Calculated properties

compound, space group, system, measured, method, remark, result
zircon-type HfSiO₄, -, yttrium-on-hafnium substitution neighboring a fluorine-on-oxygen substitution, -, DFT-HSE06, -, metastable E(-1/0) - E_VBM 6.68 eV; metastable E_CBM - E(-1/0) 0.56 eV
Sr2Zn4AlSi3, P-4m2, "(112) surface, ending in ZnSi over Sr2Zn2AlSi", -, DFT-r2SCAN, -, E_vac − E_F 3.75 eV
Li3LaAs2, P-3m1, "(01-11) surface, ending in half a plane of Li over Li and As, from the bulk band edges", -, DFT-HSE06, -, EA 2.69 eV
orthorhombic WO₃, "Pbcn, No. 60", "nitrogen-on-oxygen substitution, site 8d at 0.22 0.49 0.01", -, r²SCAN with HSE06 band edges, -, E(-1/+1) - E_VBM 1.64 eV; E_CBM - E(-1/+1) 1.24 eV
(001)-oriented FeAsS surface, "P2₁/c, No. 14", "top layer As, then S", -, DFT-r2SCAN, -, E_vac − E_F 5.01 eV
(210)-oriented MgHg₃Se₄ surface, "P4̄3m, No. 215", "top layer a half layer of Hg, then a half layer of Se, Mg (out of MgHg) and 2 Se, from the bulk band edges", -, DFT-HSE06, -, IP 5.82 eV
beta-V₂O₅, "P2₁/m, No. 11", "carbon-on-oxygen substitution, site 2e at 0.68 0.25 0.0, in equilibrium with the phases into which the crystal would decompose", -, r²SCAN+rVV10 with HSE06 band edges, -, defect formation enthalpy with the Fermi energy at midgap 2.08 eV
Sn5TeSe4, I4, "(110) surface, ending in half a plane of SnTe over SnSe, from the bulk band edges", -, DFT-HSE06, -, IP 4.42 eV
(113)-oriented Cu₂CdSiTe₂Se₂ surface, "Fmm2, No. 42", "top layer Cu, then Se, from the bulk band edges", -, DFT-HSE06, -, EA 4.29 eV
(100)-oriented AgGeNbO₅ surface, "C2/c, No. 15", "top layer O, then O and AgGeNbO, from the bulk band edges", -, DFT-r2SCAN, -, IP 5.81 eV
(001)-oriented Zr₃TiO₈ surface, "I4̄2m, No. 121", "top layer 2 O, then 2 Zr, from the bulk band edges", -, DFT-HSE06, -, EA 3.58 eV
(010)-oriented Y₅Fe₂Te₂ surface, "Cmcm, No. 63", "top layer 2 Y, then Fe", -, r²SCAN+rVV10, -, surface energy 0.95 J/m2
EuAl2Ge2, P-3m1, "(10-10) surface, ending in half a plane of Eu over AlGe", -, DFT-r2SCAN, -, direction-averaged surface stress (tensile positive) 0.0 N/m
Mg₂CdTe₃, "Cc, No. 9", "vacancy on the magnesium sublattice, site 4a at 0 0.08 0", -, r²SCAN+rVV10 with HSE06 band edges, further charges may be stable, "ZPL energy for electron capture by the -1 charge state 1.37 eV; reorganisation energy λ for electron capture by a centre of charge -1 0.35 eV; average phonon energy ⟨ħω⟩ for electron trapping at a defect of charge -1 21 meV; lower limit on the Huang–Rhys factor for electron capture by a center of charge -1 17.2; classical electron capture barrier ΔE_b (initial charge -1) 0.74 eV; free-to-bound emission peak (radiative electron capture, initial q = -1) 1.02 eV"
Ba₂GeTe₂Se₂, "P2₁/m, No. 11", vacancy on the germanium sublattice, -, r²SCAN+rVV10 with HSE06 band edges, -, E(+1/+2) - E_VBM 0.40 eV; E_CBM - E(+1/+2) 1.16 eV; E(0/+1) - E_VBM 0.57 eV; E_CBM - E(0/+1) 0.99 eV; E(-2/0) - E_VBM 1.02 eV; E_CBM - E(-2/0) 0.53 eV
SrWON2, P1, self-trapped hole, -, DFT-r2SCAN, no self-trapped carrier was found, polaron binding energy 0.00 eV
ScO, "Pmmn, No. 59", -, -, DFT-r2SCAN, -, mean atomic volume 14.4 Å^3/atom
ZrCrP, Pnma, -, -, DFT-r2SCAN, -, closest Cr–P contact distance 2.45 Å; closest Zr–P contact distance 2.68 Å
(213)-oriented BaCe₂FeS₅ surface, "I4/mcm, No. 140", "top layer S, then BaFeS and CeS, from the bulk band edges", -, DFT-r2SCAN, -, IP 3.99 eV
wurtzite AlSb, "P6₃mc, No. 186", "aluminum self-interstitial, in the growth that favours it most", -, r²SCAN+rVV10 with HSE06 band edges, -, defect formation enthalpy with the Fermi energy at midgap 2.13 eV
Hg₀.₇₄₃Cd₀.₂₅₇Te, "F4̄3m, No. 216", random-alloy phase, -, r²SCAN+rVV10, -, average first-neighbour Hg–Te interatomic distance 2.83 Å; average first-neighbour Cd–Te interatomic distance 2.82 Å
(111̄)-oriented YAg(CO₃)₂ surface, "C2/c, No. 15", "top layer O, then CO, O, Ag, O and YCO₂, from the bulk band edges", -, DFT-r2SCAN, -, EA 4.63 eV
(100)-oriented Cu₂MoO₅ surface, "C2/m, No. 12", "top layer 2 O, then Cu", -, DFT-r2SCAN, -, perpendicular relaxation of the outermost oxygen atoms away from the slab's central plane -0.14 Å
Y3Co2, Pnnm, "(010) surface, ending in Co over Y", -, DFT-r2SCAN, -, direction-averaged surface stress (tensile positive) 0.4 N/m
Cu2HgGeSe2S2, C2, Pm on Hg's site, -, DFT-HSE06, 4f levels left out, E(0/+1) - E_VBM 0.76 eV; E_CBM - E(0/+1) 0.00 eV
Y₂O₃, "Ia3̄, No. 206", "lanthanum interstitial migration, bixbyite, q = +3", -, DFT-r2SCAN, -, E_m (3D) 1.96 eV
(001)-oriented Mn₈N surface, "I4/mmm, No. 139", "top layer Mn, then 2 Mn", -, DFT-r2SCAN, -, E_vac − E_F 3.67 eV
(001)-oriented SnS surface, "Cmcm, No. 63", "top layer a half layer of SnS, then SnS, from the bulk band edges", "SnS (Pnma): ionisation energy = 4.71 eV (single crystal, 300 K, XPS)", DFT-HSE06, -, IP 5.41 eV
Ti2AlC, R3m, "(10-11) surface, ending in Ti over Al", -, DFT-r2SCAN, -, E_vac − E_F 3.09 eV
ZrO₂, -, "silicon interstitial migration, monoclinic, q = +4", -, RPA+ on r²SCAN's orbitals, this method missed its lab check, energy barrier for diffusion within the (1 0 0) plane 2.38 eV
tetragonal rutile SnO₂, -, vacancy on the tin sublattice neighboring a vacancy on the oxygen sublattice, -, DFT-r2SCAN, v_O–v_Sn can rearrange into a lower defect, lowest energy found relative to the nearest-neighbour configuration for defects 3.61 Å apart in charge state -2 2.13 eV; lowest energy found relative to the nearest-neighbour configuration for defects 3.81 Å apart in charge state -2 1.96 eV; lowest energy found relative to the nearest-neighbour configuration for defects 4.26 Å apart in charge state -2 2.31 eV; lowest energy found relative to the nearest-neighbour configuration for defects 4.67 Å apart in charge state -2 1.41 eV
γ-TaON, -, "vacancy on the nitrogen sublattice, site 4i at 0.05 0 0.86", -, r²SCAN with HSE06 band edges, further charges may be stable, E(+1/+3) - E_VBM 2.41 eV; E_CBM - E(+1/+3) 0.96 eV